| crystal | space group | case | method | remark | result |
|---|---|---|---|---|---|
| In$_{6}$Co | P4/mmm | - | v2-sregTM | - | electronic density of states near the Fermi level (within about 0.4 eV) 0.618 states/eV per atom |
| SnGaTi$_{4}$ | P-6m2 | germanium incorporated on the gallium sublattice, 1 in 6 | r2SCAN meta-GGA | - | cell parameter a 4.621 Å; unit-cell edge length c 5.544 Å; mean dopant-site bond length (CN = 11) 2.853 Å; volume change per atom -0.200 % |
| Ga$_{2}$NiHf$_{6}$ | P-62m | zirconium incorporated on the hafnium sublattice (14-fold site), 16.7% Zr | r2SCAN meta-GGA | - | electronic density of states near the Fermi level (within about 0.4 eV) 0.898 states/eV per atom |
| In$_{8}$Au$_{4}$Ti$_{3}$Zr | I4/mmm | - | SevenNet-0 (machine-learned potential) | - | G$_{H}$ 12.89 GPa; Young's modulus E in the Hill approximation 36.89 GPa; highest Γ-point phonon frequency of the simulation cell 180.2 cm^-1; E$_{mix}$ (ref. TiAuIn$_{2}$ and ZrAuIn$_{2}$, both P4/mmm) 1.001 meV/atom; Hill-averaged Poisson ratio 0.431; polycrystalline P-wave velocity 3.267 km/s |
| α-HoSF | - | (100) face, 3.7 Å film | DFT (PBEsol) | - | ionization potential 6.10 eV |
| Ce$_{2}$N$_{2}$Se | P-3m1 | (10-11) face, 6.1 Å film | DFT (PBEsol) | - | E$_{surf}$ 1.28 J/m2 |
| Bi$_{4}$Sc$_{2}$Ba$_{3}$ | C2/m | neutral antisite scandium on the bismuth sublattice (3-fold site), 27-atom cell | r²SCAN0 | - | calculated largest spacing between adjacent energy levels near the Fermi level 1.632 eV; calculated electronic gap between occupied and empty levels 1.632 eV; total spin moment m$_{s}$ of the cell 4 μB; largest single-site spin moment (m$_{max}$) 0.818 μB |
| Ga$_{2}$PdMn | P4/mmm | - | HSE06 hybrid DFT | - | calculated band gap 0.00 eV |
| AgBr$_{3}$ | R-3m | (11-20) face, 6.3 Å film | PET-OMat-S+D3(BJ) (machine-learned potential) | - | E$_{surf}$ 0.21 J/m2 |
| Al$_{2}$Co$_{3}$WTi$_{2}$Ge | Pm | - | DFT (PBEsol) | - | Ge–neighbour distance averaged over the 9 closest atoms 2.510 Å; Al–neighbour distance averaged over the 9 closest atoms 2.535 Å |
| Co$_{4}$WTi$_{5}$ | P4/mmm | (101) face, 11.8 Å film | HISS | - | electronic density of states near the Fermi level (within about 0.2 eV) 0.524 states/eV per atom |
| MgCs$_{2}$Br$_{4}$ | I4/mmm | (100) face, 8.0 Å film | DFT (PBEsol) | - | E$_{surf}$ 0.18 J/m2 |
| PtNiAl2 | Fm-3m | (110) surface, 10.5 Å film | DFT (PBEsol) | - | work function Φ 4.83 eV |
| Au$_{2}$Ca$_{2}$Ba | Cmc2$_{1}$ | - | DFT-LDA | - | electronic density of states near the Fermi level (within about 0.4 eV) 0.709 states/eV per atom |
| Magnéli phase Ti$_{5}$O$_{9}$ | - | lanthanum incorporated on the titanium sublattice (site 6 of 6), 1 in 10 | DFT (PBEsol) | - | electronic density of states near the Fermi level (within about 0.4 eV) 0.539 states/eV per atom; total spin moment m$_{s}$ of the cell 0.000 μB; largest single-site spin moment (m$_{max}$) 0.000 μB |
| TaHfB$_{4}$ | P6/mmm | (11-20) face, 9.3 Å film | DFT-LDA | - | work function Φ 5.09 eV |
| SnIr$_{2}$LaGe | Cmme | platinum incorporated on the iridium sublattice (5-fold site), 1 in 12 | r²SCAN+rVV10 | - | electronic density of states near the Fermi level (within about 0.4 eV) 0.505 states/eV per atom |
| LiLa2FeO6 | R-3 | Be substituting for Fe, 1 in 4 | TPSSh | not the ground state | calculated largest spacing between adjacent energy levels near the Fermi level 1.575 eV; calculated electronic gap between occupied and empty levels 1.575 eV; total spin moment m$_{s}$ of the cell 6 μB; largest single-site spin moment (m$_{max}$) 2.508 μB |
| VTiZr$_{2}$N$_{4}$ | R3m | (11-20) face, 7.7 Å film | r²SCAN+D3(BJ)-ATM | - | E$_{surf}$ 2.78 J/m2 |
| Ir2PtNiAl4 | P4mm | (110) surface, 10.4 Å film | DFT-LDA | - | work function Φ 5.16 eV |
| kesterite SnCu$_{2}$MgSe$_{4}$ | - | gallium incorporated on the tin sublattice, 1 in 4 | r2SCAN meta-GGA | - | energy of substitution -0.51 eV |
| AlMg$_{2}$NaS$_{4}$ | I-42m | - | WC | doubtful | orientationally averaged effective hole mass (harmonic average) 1.803 m_0 |
| Tl2SeI4 | I4/mmm | (101) surface, 5.9 Å film | HISS | - | calculated minimum vertical band gap 2.715 eV |
| Mo2Ru3Ni | P-6m2 | (11-20) surface, 8.2 Å film | HSE06 hybrid DFT | - | calculated band gap 0.00 eV |